Crystal, Space group, Case, lab value, Functional, Remark, Result
CdMnTe2, R-3m, -, "Cd0.5Mn0.5Te (alloy, zincblende, F-43m): bulk modulus = 40 GPa (ultrasonic)", MACE-MPA-0 (machine-learned potential), -, K0 47 GPa
Li8 O1 S3, "Pm3̄m, cubic", -, -, PET-OMAD-S (machine-learned potential), -, volume per atom 13 Å3/atom
perovskite InCrO₃, -, -, -, PBEsol, not the ground state, total magnetic moment per atom 0.6 μB/atom
cristobalite-type boron phosphate, -, -, -, PBE+D3(BJ)-ATM, -, lowest q = 0 optical phonon frequency ν_opt (minus sign if imaginary) 231.0 1/cm
Al3 N4 Y1, "Pm, monoclinic", -, -, MACE-MPA-0 (machine-learned potential), -, volume per atom 12 Å3/atom
Ag2 P2 Y1, "I4/mmm, tetragonal", -, -, r2SCAN, without LO-TO splitting, highest optical phonon frequency at Γ 282 1/cm
Cd2 Se3 Zn1, "I4̄m2, tetragonal", +1% (001) biaxial strain, -, r2SCAN, -, unit cell dimension a 4.251 Å; lattice parameter c 17.86 Å; ρ_calc 5.423 g/cm3; mean nearest-neighbour distance 2.570 Å; shortest Se nearest-neighbour distance 2.492 Å; first-shell Se bond distance (max.) 2.651 Å
ZnCrAlO4, Imma, -, -, PBE+U, -, ΔEf -2.6 eV/atom
Ge1 Si1, "Pmma, orthorhombic", -0.8% axial strain in the [001] direction, -, PBE, -, volume per atom 22 Å3/atom
cubic perovskite lead titanium oxide, -, -, -, PBEsol0, -, calculated lowest direct bandgap 3.494 eV
Na2 Sb2 Se3 Te1, "Pm, monoclinic", -1% (001) biaxial strain, -, PET-OMat-S (machine-learned potential), -, volume per atom 28 Å3/atom
ZnSiCS, P3m1, -, -, MACE-MPA-0 (machine-learned potential), -, volume per atom 15 Å3/atom
Hf1 S4 V1, "P3̄m1, trigonal", -, -, LDA (VWN), -, total magnetic moment per atom 0.2 μB/atom
Pb1 Si1 Sn1, "Cm, monoclinic", -, -, PET-MAD-S 1.6 (machine-learned potential), -, volume per atom 32 Å3/atom
C1 In2 K1 P1, "P4mm, tetragonal", -2.25% (110) biaxial strain, -, r2SCAN, -, strain perpendicular to the (110) plane 0.780 %
Au2 Pd1 Pt1, "P2/m, monoclinic", -, -, PBE, -, volume per atom 17 Å3/atom